{"compound": "second transition state in the aqueous cleavage of the Si-O bond of SiF-O at a bridgehead of the cage Si(OSiH2O)3SiH (a cluster model of SiO2) by HF", "system": "3 further explicit waters, etchant at 1 mol/L, associative path; at this point: H transfer", "method": "B3LYP-D4/C-PCM", "internuclear distance of the scissile Si–O bond to the leaving group [Å]": 1.904, "absolute value of the imaginary frequency [cm^-1]": 376}
{"compound": "second intermediate in the aqueous cleavage of the Si-O bond of Si(OH)3-OAs(OH)2 (a cluster model of arsenic-doped oxide) by H2F3⁻", "system": "3 further explicit waters, etchant at 1 mol/L, associative path; at this point: adduct", "method": "B3LYP-D4/C-PCM", "internuclear distance of the scissile Si–O bond to the leaving group [Å]": 1.948, "Si–F bond distance (new bond) [Å]": 1.687, "new bond–leaving group bond angle [°]": 178}
{"compound": "first transition state along the NH3-mediated Si–O hydrolysis pathway of an aqueous Si(OH)F2-OSi(OH)3 cluster representing SiO2", "system": "3 further explicit waters, etchant at 1 mol/L, associative path; at this point: Si-O forms and H transfer", "method": "B3LYP-D4/C-PCM", "internuclear distance of the scissile Si–O bond to the leaving group [Å]": 1.660, "absolute value of the imaginary frequency [cm^-1]": 708, "forming Si–O bond distance [Å]": 1.887, "attack angle relative to the bond to the leaving group [°]": 91}
{"compound": "the gas-phase protolysis SiHCl(OH)2 + H2O → SiH(OH)3 + HCl", "method": "ωB97X-D3(BJ)", "length of the newly formed Si–O bond in the first product [Å]": 1.64, "Si–O Mayer bond order in the first product (new bond)": 1.23, "Hirshfeld stockholder charge on the first product's silicon atom [e]": 0.51, "distance between the newly bonded H and Cl atoms in the second product [Å]": 1.28, "Mayer's bond order for the new hydrogen-chlorine bond in the second-listed product": 0.99}